According to HSE06 on r²SCAN geometries, a Ga atom (bonded to 4 O; 3.86 Å from the defect) at interstitial H (charge -1; as a hydroxyl; nearest metals Ga at 2.4 Å, Ga at 2.5 Å, Zn at 2.5 Å, Zn at 3.2 Å and In at 3.4 Å) in amorphous InGaZnO4 with a low mass density of 4.75 g cm⁻³ (remark: such values missed their lab check; a learned potential made the glass; metals trap two of the electrons, and in HSE06 such forms are almost never as stable as charge +1; includes a lasting rearrangement of the glass) has a quadrupole coupling C_Q of ⁷¹Ga of 27.9 MHz.
At the LAK on r²SCAN geometries level, a Ga atom (bonded to 4 O; 3.88 Å from the defect) at an O vacancy (charge +2; the missing O was bonded to 2 In and 1 Ga; nearest metals In at 2.2 Å, Ga at 2.9 Å, Zn at 3.2 Å, In at 3.4 Å and Ga at 3.8 Å) in a-InGaZnO (In:Ga:Zn = 2:1:1) (remark: such values missed their lab check; a learned potential made the glass) shows a quadrupole coupling C_Q of ⁷¹Ga of 25.3 MHz.
According to DFT (r2SCAN), a Ga atom (neighbours O at 1.78, 1.83, 1.88 and 2.04 Å; nearest metal Ga at 2.85 Å; 3.0 Å from the defect) at an O vacancy (charge +2; the missing O was bonded to 1 In and 2 Ga; nearest metals Ga at 2.2 Å, In at 2.6 Å, Ga at 3.0 Å, Zn at 3.4 Å and In at 3.5 Å) in amorphous In-Ga-Zn oxide (In:Ga:Zn = 1:3:2) (remark: such values missed their lab check; a learned potential made the glass; includes a lasting rearrangement of the glass) has a quadrupole coupling C_Q of ⁷¹Ga of 31.5 MHz and a field-gradient asymmetry η of 0.28.
According to r²SCAN with semicore states, a Ga atom (bonded to 5 O at 1.85 to 1.98 Å) in a-Ga2O3 (defect-free, quenched sample 2) (remark: such values missed their lab check; a learned potential made the glass) has a quadrupole coupling C_Q of ⁷¹Ga of -6.9 MHz.